DFT results

Cd₂SeTe (112̄0) (space group P3m1), 6.8 Å film
functional: PBE
IP: 5.6 eV

GaTlSeTe (space group P3m1), nanosheet, 1 layer
functional: LDA
electron effective mass: 0.13 m_0

YSc2GaN4 (space group R3m), neutral Y-on-Ga antisite, 32-atom cell
functional: PBEsol
theoretical largest eigenvalue gap in the neighborhood of the Fermi level: 0.254 eV
theoretical energy gap between occupied and unoccupied states: 0.254 eV

potassium antimonide KSb (space group P2₁/c), (010) surface, 17.7 Å film
functional: PBE+D3
remark: doubtful: it includes the strain energy of another functional's geometry
surface formation energy: 0.4 J m⁻²

lanthanum nickel silicide LaNi₂Si (space group R3̄m), (112̄0) surface, 4.0 Å film
functional: r²SCAN
surface formation energy: 1.6 J m⁻²

Ga₂PSb (112̄0) (space group P3m1), 6.2 Å film
functional: PW91
IP: 5.1 eV

spinel Sn₃N₄ (space group Fd3̄m), neutral Sn vacancy (6-fold site), 28-atom cell
functional: PBEsol
net spin magnetic moment per cell: 4 μB
max. atomic spin moment ms: 0.421 μB

Sb₄Se₃Te₃ (space group P2/m), nanosheet, 2 layers
functional: LDA
remark: doubtful: the gap is so narrow that the bands may be inverted
mh* (harmonic average over directions): 0.190 m_0

NiAl₃ intermetallic (space group Cmmm)
functional: PBEsol
a: 5.200 Å
b: 7.480 Å
unit-cell edge length c: 2.858 Å

PbSiGe₂ (space group P3m1), neutral antisite Si on the Ge sublattice (next to 1 Pb and 3 Si), 32-atom cell
functional: r²SCAN
average outward displacement of the defect's nearest neighbors: -0.038 Å
largest displacement of a host atom: 0.045 Å

gallium aluminum arsenide Ga₅AlAs₆ (space group P3m1), neutral As vacancy (site 2 of 6), 36-atom cell
functional: PBEsol+D3
remark: doubtful
net spin magnetic moment per cell: 0.249 μB
max. atomic spin moment ms: 0.044 μB

Al₂Ga₂Sb₃Bi (space group Pmm2)
functional: PET-MAD-S 1.6 (machine-learned potential)
G_VRH: 26.60 GPa
isotropic Young's modulus in the Voigt–Reuss–Hill (VRH) scheme: 67.38 GPa
maximum zone-centre phonon frequency ω_max of the modelled cell: 317.9 1/cm
formation energy referenced to the Pmm2 phases of Ga₄Sb₃Bi and Al₄Sb₃Bi: 5.591 meV atom⁻¹
Hill-averaged Poisson ratio: 0.267
aggregate compressional wave velocity VP: 3.963 km/s